First-principles data

## freestanding (112)-oriented tetragonal ZrO2 (P42/nmc) thin film with a thickness of 8 cation layers, indices for (a, b, c) = (3.6, 3.6, 5.2) Å, 3 HCl(ads) per 37 Å² on each side
PBEsol on r2SCAN+rVV10 geometries results
remark: not checked against measurements; it may have no barrier to the lower form; sensitive to the arrangement of H; only metastable
magnitude of the vacuum-level offset between the two faces: 0.00 eV